First-principles data

Q: What does r2SCAN+rVV10+SOC give for a neutral native Te interstitial (Te<sub>i</sub>) in Mo1 Te8 Ti1 W2 (space group P-6m2) (36-atom cell, chemical potentials of the pure elements) (remark: doubtful: it includes the strain energy of another functional's geometry)?
A: The formation energy is 1.75 eV.

Task: estimate the rVV10 result for a neutral Sn-on-S antisite (site 2 of 6) in HfSnS3Te (space group Cm) (24-atom cell, from the pure elements).
Answer: formation energy 1.14 eV

Task: estimate the SG4 result for a neutral H interstitial defect (H<sub>i</sub>) in Co1 Sn2 Ta6 (space group P31m) (27-atom cell, chemical potentials of the pure elements) (remark: doubtful: it includes the strain energy of another functional's geometry).
Answer: formation energy -0.19 eV

Task: estimate the BLYP result for a neutral Ca monovacancy (V<sub>Ca</sub>) (11-fold site) in Ag3 Bi8 Ca4 (space group P-4m2) (30-atom cell, chemical potentials of the pure elements) (remark: doubtful: it includes the strain energy of another functional's geometry).
Answer: formation energy 1.56 eV

Task: estimate the PET-OMat-S (machine-learned potential) result for a neutral S monovacancy (V<sub>S</sub>) (site 3 of 3) in Nb1 S3 Se3 W2 (space group P3m1) (36-atom cell, chemical potentials of the pure elements) (remark: doubtful: it includes the strain energy of another functional's geometry).
Answer: formation energy 3.45 eV

Task: estimate the HSE06 hybrid DFT result for a neutral Pt monovacancy (V<sub>Pt</sub>) in Cu1 Mg1 Pt1 Sc1 (space group F-43m) (32-atom cell, chemical potentials of the pure elements) (remark: doubtful: it includes the strain energy of another functional's geometry).
Answer: formation energy 3.04 eV

Task: estimate the MACE-MPA-0 (machine-learned potential) result for a neutral Ca antisite on the Rh site (Ca<sub>Rh</sub>) in Ca1 O4 Rh3 (space group Pm-3n) (32-atom cell, chemical potentials of the pure elements).
Answer: formation energy -3.50 eV

Task: estimate the MACE-MPA-0 (machine-learned potential) result for a neutral native Sn interstitial (Sn<sub>i</sub>) in Rh2 Sn4 Zn1 (space group R-3m) (28-atom cell, chemical potentials of the pure elements).
Answer: formation energy 0.86 eV

Task: estimate the optPBE-vdW result for a neutral Br monovacancy (V<sub>Br</sub>) in Br1 La5 Sn3 (space group P6<sub>3</sub>/mcm) (36-atom cell, chemical potentials of the pure elements) (remark: doubtful: it includes the strain energy of another functional's geometry).
Answer: formation energy 3.63 eV

Q: What does MS-PBEl give for a neutral Se-on-Ge antisite (site 5 of 5) in SnGe5Se3Te3 (space group Cm) (36-atom cell, from the pure elements) (remark: doubtful: it includes the strain energy of another functional's geometry)?
A: The formation energy is 0.98 eV.

Task: estimate the PET-MAD-S 1.6 (machine-learned potential) result for a neutral La vacancy (next to 4 Br and 2 Cl) in La4Br5Cl (space group C2/m) (30-atom cell, from the pure elements).
Answer: formation energy 0.46 eV

Q: What does r2SCAN meta-GGA give for a neutral Al monovacancy (V<sub>Al</sub>) in Al1 Fe1 O4 (space group I4<sub>1</sub>md) (36-atom cell, chemical potentials of the pure elements) (remark: not the ground state)?
A: The formation energy is 12.66 eV.

Q: What does rVV10 give for a neutral W vacancy (site 1 of 2) in W2MoVSe8 (space group Pmm2) (24-atom cell, from the pure elements)?
A: The formation energy is 4.04 eV.

Task: estimate the PET-OMAD-S (machine-learned potential) result for a neutral Mg-on-Zn antisite (site 3 of 3) in MgHgZn3Te5 (space group Cm) (30-atom cell, from the pure elements).
Answer: formation energy -0.82 eV

Task: estimate the r2SCAN meta-GGA result for a neutral In vacancy in Au2Ag7InSn2 (space group P3m1) (48-atom cell, from the pure elements) (remark: doubtful).
Answer: formation energy 0.04 eV

Task: estimate the BLYP result for a neutral Ge monovacancy (V<sub>Ge</sub>) (next to 4 S, 1 Se and 1 Te) in Ge5 S2 Se2 Te1 (space group Cm) (30-atom cell, chemical potentials of the pure elements) (remark: doubtful: it includes the strain energy of another functional's geometry).
Answer: formation energy -0.15 eV

Task: estimate the GAM result for a neutral Ca monovacancy (V<sub>Ca</sub>) in Ca2 Ge3 Mg1 Zn4 (space group P-4m2) (30-atom cell, chemical potentials of the pure elements) (remark: doubtful: it includes the strain energy of another functional's geometry).
Answer: formation energy 1.64 eV

Task: estimate the PET-OMAD-S+D3(BJ) (machine-learned potential) result for a neutral S-on-Te antisite (site 2 of 3) in Ga8Te3Se4S (space group Pm) (32-atom cell, from the pure elements).
Answer: formation energy -0.88 eV

Q: What does r2SCAN+rVV10+SOC give for a neutral Cu monovacancy (V<sub>Cu</sub>) in Cu1 In1 Sn1 (space group R-3m) (24-atom cell, chemical potentials of the pure elements) (remark: doubtful: it includes the strain energy of another functional's geometry)?
A: The formation energy is 0.38 eV.

Task: estimate the GGA-PBEsol result for a neutral Mg interstitial in Mg2ZnGa9 (space group P4/mmm) (24-atom cell, from the pure elements) (remark: doubtful).
Answer: formation energy 0.08 eV

Task: estimate the GGA-PBEsol result for a neutral Sn-on-Ag antisite (site 1 of 2) in Ag2CuSnS4 (space group I-4) (32-atom cell, from the pure elements).
Answer: formation energy -0.73 eV

Q: What does r2SCAN meta-GGA give for a neutral Pt monovacancy (V<sub>Pt</sub>) (14-fold site) in Ge1 Ni5 Pt3 Si3 (space group Pm) (24-atom cell, chemical potentials of the pure elements) (remark: doubtful: a label or description may not fit the structure that was computed)?
A: The formation energy is 1.32 eV.

Q: What does r2SCAN meta-GGA give for a neutral Pt vacancy (site 1 of 2) in Pt2Ni12Si7 (space group P-6) (42-atom cell, from the pure elements)?
A: The formation energy is 1.00 eV.

Q: What does r2SCAN meta-GGA give for a neutral O monovacancy (V<sub>O</sub>) (site 1 of 5) in Cr1 O5 P1 (space group Cc) (28-atom cell, chemical potentials of the pure elements) (remark: doubtful)?
A: The formation energy is 2.97 eV.

Task: estimate the MACE-MPA-0 (machine-learned potential) result for a neutral Mg monovacancy (V<sub>Mg</sub>) in In2 Mg1 O6 Sn1 (space group R3) (40-atom cell, chemical potentials of the pure elements).
Answer: formation energy 7.63 eV

Q: What does GGA-PBEsol give for a neutral native Nb interstitial (Nb<sub>i</sub>) in Cl6 Nb1 Rb2 (space group Fm-3m) (36-atom cell, chemical potentials of the pure elements)?
A: The formation energy is 2.44 eV.

Task: estimate the GGA-PBEsol result for a neutral Hf monovacancy (V<sub>Hf</sub>) (next to 12 Al and 4 Hf) in Al8 Hf3 Nb1 (space group R3m) (48-atom cell, chemical potentials of the pure elements).
Answer: formation energy 3.04 eV

Task: estimate the r2SCAN meta-GGA result for a neutral Ge monovacancy (V<sub>Ge</sub>) in Ge3 Lu5 O1 (space group P6<sub>3</sub>/mcm) (36-atom cell, chemical potentials of the pure elements).
Answer: formation energy 3.83 eV

Q: What does DFT-LDA give for a neutral F interstitial defect (F<sub>i</sub>) in S8 Sn1 Ta1 W2 (space group Imm2) (24-atom cell, chemical potentials of the pure elements) (remark: doubtful: it includes the strain energy of another functional's geometry)?
A: The formation energy is -2.41 eV.

Task: estimate the r2SCAN meta-GGA result for a neutral Zn vacancy in Mg3Cu2Zn2P4 (space group P-3m1) (33-atom cell, from the pure elements).
Answer: formation energy 0.72 eV

Q: What does GGA-PBEsol give for a neutral V-on-Mo antisite in V2MoAu (space group P4/mmm) (32-atom cell, from the pure elements)?
A: The formation energy is 0.01 eV.

Q: What does r2SCAN meta-GGA give for a neutral Ca monovacancy (V<sub>Ca</sub>) in Au1 Ca2 Pd3 (space group R-3m) (24-atom cell, chemical potentials of the pure elements)?
A: The formation energy is 1.77 eV.